BaAlGaSe4 (Ama2, #40), -1.5% uniaxial strain along [001] / r2SCAN / static relative permittivity 9
TiMoC (P31m, #157) / PET-OMat-S (machine-learned potential) / softest optical mode frequency at q = 0 (negative if unstable) 140.3 cm^-1
Zr2WC2 (R3m, #160) / r2SCAN / formation enthalpy -0.7 eV per atom
Ba3Ti2SnO9 (P-3m1, #164) / rigid-ion Morse (force field) / cell volume per atom 13 Å³ per atom
TaRuAs (F-43m, #216), +1.5% biaxial strain in the (111) plane / r2SCAN / unit-cell edge length a 5.973 Å / mass density 11.13 g/cc / mean nearest-neighbor separation 2.557 Å / minimum distance from Ta to its nearest neighbors 2.553 Å / longest Ta bond length in the first coordination shell 2.597 Å / strain along the (111) plane normal -1.353 %
Rb2VCl3F (Immm) / PBEsol (remark: not the ground state; without LO-TO splitting) / maximum zone-center phonon frequency (no LO-TO splitting) 339 cm^-1
LaSbAs2O8 (I-4, #82) / r2SCAN / formation enthalpy -1.9 eV per atom
Hf3Zn2Sn (P4/mmm) / r2SCAN / phonon-limited in-plane resistivity ρab at room temperature 33.31 micro-ohm cm / c-axis electron-phonon resistivity at room temperature 90.69 micro-ohm cm / electron-phonon coupling constant λ 0.514 / electron MFP at room temperature 3.792 nm
InGa3NAs3 (Pm, #6) / MACE-MPA-0 (machine-learned potential) / softest optical mode frequency at q = 0 (negative if unstable) 55.84 cm^-1
Ta2Cu3IrAl2 (P4mm, #99) / MACE-MPA-0 (machine-learned potential) / formation enthalpy -0.3 eV per atom
HfZr2Ru3Fe3Si3 (Imm2, #44) / HISS / compression modulus 240 GPa
RbO3Cl (R3m, #160) / HSE06 (remark: doubtful: it relaxed to a cell whose proportions differ from the given one's by over 8%) / calculated Eg^dir 7.286 eV
SrCdH2O2F2 (Pm, #6) / PBEsol / formation enthalpy -2.1 eV per atom
NaLi3Se2 (P-4m2, #115) / MACE-MPA-0 (machine-learned potential) / c44 16.24 GPa / VRH Poisson's ratio 0.247 / longitudinal wave speed cL in a polycrystal 4.562 km s⁻¹ / vt (polycrystal) 2.644 km s⁻¹ / Debye temperature ΘD from the average sound velocity 318.6 K
CsBiS2 (R-3m) / vdW-DF-C09 / effective mass of electrons 0.23 m0
LuInSb2O8 (Cm, #8) / r2SCAN / static relative permittivity 11
LuInN2 (I4_1/amd, #141) / PBEsol (remark: doubtful) / mean clamped-ion dielectric constant 9.511 / lattice thermal conductivity (κxx + κyy + κzz)/3 at room temperature 10.92 W/(m K) / lattice thermal conductivity perpendicular to the c axis at room temperature 10.46 W/(m K) / phonon thermal conductivity along the c-axis at room temperature 11.85 W/(m K) / κl,avg (300 K, no isotope scattering) 10.93 W/(m K) / long-wavelength index of refraction (isotropic average) 3.084
MgGa2PbN4 (I-42m, #121) / PET-OMAD-S+D3(BJ) (machine-learned potential) / cell volume per atom 13 Å³ per atom
Rb2HfBr4I2 (C2/m, #12), on the lattice of Rb2TiBr4I2 / r2SCAN (remark: without LO-TO splitting) / maximum zone-center phonon frequency (no LO-TO splitting) 199 cm^-1
Al2ZrO5 (Cmcm), +1% biaxial strain in the (001) plane, other dimensions held / evGW0@r²SCAN / calculated Eg^dir 7.313 eV
InGaB2As3Sb (Cm, #8) / HSEsol (remark: doubtful) / calculated band-gap energy 0.2 eV
NaAuCdS2 (P3m1, #156) / r2SCAN / calculated band-gap energy 0.0 eV
L12 trinickel silicide, +4.5% shear strain between [110] and [001] / WC / DOS within ~0.2 eV of EF 0.550 states/eV per atom / mean Fermi velocity ⟨vF⟩ 1.525 10⁵ m/s / energy difference ΔE with respect to the unstrained lattice 9.879 meV atom⁻¹ / τ 6.939 GPa
SnHf2S2Se4 (C2, #5) / r²SCAN+rVV10 / softest optical mode frequency at q = 0 (negative if unstable) 46.41 cm^-1
CTe2 (carbon ditelluride) (R-3c, #167) / HSE06+D3(BJ) (remark: without LO-TO splitting) / maximum zone-center phonon frequency (no LO-TO splitting) 1156 cm^-1
Rb2KPdF6 (I4/m) / PBEsol / cell volume per atom 18 Å³ per atom
InGa5As6 (R3, #146) / PBEsol / formation enthalpy -0.3 eV per atom
Sc4HfTiIn6 (I4/mmm) / LDA (remark: doubtful: it includes the strain energy of another functional's geometry) / formation enthalpy -0.4 eV per atom
Ga5N2PAs2 (Cm, #8) / PET-OMat-S (machine-learned potential) / softest optical mode frequency at q = 0 (negative if unstable) 65.85 cm^-1
trigonal Se (P3121), +1.5% biaxial strain in the (0001) plane / r²SCAN+D3(BJ) / strain along the (0001) plane normal -0.616 %
Ta2CSb (P6_3/mmc, #194) / HSE06 / calculated band-gap energy 0.0 eV
Cd4SeS3 (Amm2, #38) / PBEsol / highest zone-center phonon frequency of the computed cell 299.2 cm^-1 / ΔH_mix relative to CdS (P42/mnm) and CdSe (P42/mnm) 4.582 meV atom⁻¹